Computed values

gaseous GaH3(OMe2), name: (dimethyl ether)trihydridogallium by PBE0-D3(BJ)//ωB97X-D3(BJ) (remark: not checked against measurements; the ion is at best metastable) -> anion vertical detachment energy (the anion is in loosely held pieces) 1.13 eV
gaseous VF4, name: vanadium tetrafluoride by CCSD(T)//ωB97X-D3(BJ) (remark: not checked against measurements; a large triples correction) -> anion vertical detachment energy 4.02 eV
gaseous Si2HCl5, name: pentachlorodisilane by CCSD(T)//ωB97X-D3(BJ) (remark: not checked against measurements) -> anion vertical detachment energy 2.45 eV
gaseous IrCp(SMe2), name: (cyclopentadienyl)(dimethyl sulfide)iridium by r2SCAN-D4//ωB97X-D3(BJ) (remark: not checked against measurements) -> anion vertical detachment energy 0.88 eV
gaseous GaH3(NH3), name: amminetrihydridogallium by ωB97M-V//ωB97X-D3(BJ) (remark: not checked against measurements; the ion is at best metastable) -> anion vertical detachment energy (the anion is in loosely held pieces) 1.09 eV
gaseous RuCl(CO), name: carbonylchlororuthenium by PBE0-D3(BJ)//ωB97X-D3(BJ) (remark: not checked against measurements) -> anion vertical detachment energy 2.66 eV
gaseous VO2(OH), name: hydroxodioxovanadium by CCSD(T)//ωB97X-D3(BJ) (remark: not checked against measurements; a large triples correction) -> anion vertical detachment energy 2.43 eV
gaseous OsCp, name: (cyclopentadienyl)osmium by ωB97M-V//ωB97X-D3(BJ) (remark: not checked against measurements; a ground state's spin is unsure) -> anion vertical detachment energy 0.73 eV
gaseous Ni(CO)3(SMe2), name: tricarbonyl(dimethyl sulfide)nickel by PBE0-D3(BJ)//ωB97X-D3(BJ) (remark: not checked against measurements) -> anion vertical detachment energy (the anion is in loosely held pieces) 1.51 eV
gaseous Zn(dmae)2, name: bis(2-dimethylaminoethoxo)zinc by r2SCAN-D4//ωB97X-D3(BJ) (remark: not checked against measurements; the ion is at best metastable) -> anion vertical detachment energy 0.76 eV
gaseous Mo(PF3)2, name: bis(trifluorophosphine)molybdenum by ωB97M-V//ωB97X-D3(BJ) (remark: not checked against measurements) -> anion vertical detachment energy 1.85 eV
gaseous CrO2Br, name: bromodioxochromium by CCSD(T)//ωB97X-D3(BJ) (remark: not checked against measurements) -> anion vertical detachment energy 4.08 eV
gaseous Sn(OH)(dmap), name: (1-dimethylamino-2-propoxo)(hydroxo)tin by r2SCAN-D4//ωB97X-D3(BJ) (remark: not checked against measurements; the ion is at best metastable) -> anion vertical detachment energy (the anion is rearranged) 1.20 eV
gaseous MnH(CO)3, name: tricarbonylhydridomanganese by B2GP-PLYP-D3(BJ)//ωB97X-D3(BJ) (remark: not checked against measurements; spin-contaminated) -> anion vertical detachment energy 1.70 eV
gaseous Ir(C5Me5)(CO)2, name: dicarbonyl(pentamethylcyclopentadienyl)iridium by B2GP-PLYP-D3(BJ)//ωB97X-D3(BJ) (remark: not checked against measurements; the ion is at best metastable) -> anion vertical detachment energy 1.00 eV
gaseous Ta(O)H, name: hydridooxotantalum by PBE0-D3(BJ)//ωB97X-D3(BJ) (remark: not checked against measurements) -> anion vertical detachment energy 1.28 eV